DFT results

crystal	space group	system	theory	remark	result
cubic boron nitride	-	substitutional vanadium impurity at the boron site, charge +1, spin 1/2, about D2d symmetry, nucleus: B with 4 N at 1.55 to 1.57 Å, 4.44 Å from the atom with the most spin, mean of 8 alike	DD-PBE0 on HSE06 geometries	-	¹¹B isotropic HFCC 0.27 MHz; dipolar hyperfine coupling T of ¹¹B (A∥ = a_iso + 2T) 0.28 MHz; ¹¹B quadrupolar coupling constant CQ -0.17 MHz; net unpaired spin inside the atomic Voronoi polyhedron 0.000 electrons
gallium(III) nitride	-	boron–indium defect pair (B_Ga–In_Ga), charge +1, spin 1/2, about C1 symmetry, nucleus: B with 3 N at 1.51 to 1.54 Å, part of the defect, 2.78 Å from the atom with the most spin	r2SCAN on HSE06 geometries	in a test radical the isotropic part was over 25% off the all-electron value	¹¹B isotropic HFCC -0.22 MHz; dipolar hyperfine coupling T of ¹¹B (A∥ = a_iso + 2T) 0.47 MHz
hafnon (hafnium orthosilicate)	-	boron–fluorine defect pair (B_Si–F_O), charge -1, spin 1/2, about Cs symmetry, nucleus: B with 3 O at 1.44 to 1.46 Å, part of the defect and with the most spin	PBEsol on HSE06 geometries	this charge is never the stable one	¹¹B isotropic HFCC 158 MHz; dipolar hyperfine coupling T of ¹¹B (A∥ = a_iso + 2T) 24.1 MHz; net unpaired spin inside the atomic Voronoi polyhedron 0.359 electrons
wurtzite AlN	P63mc	B on Al's site next to Zr on Al's site, charge 0, spin 1/2, about C1 symmetry, nucleus: B with 4 N at 1.59 to 1.72 Å, part of the defect, 3.15 Å from the atom with the most spin	r2SCAN on HSE06 geometries	in a test radical the isotropic part was over 25% off the all-electron value	¹¹B isotropic HFCC 40.2 MHz; dipolar hyperfine coupling T of ¹¹B (A∥ = a_iso + 2T) 2.14 MHz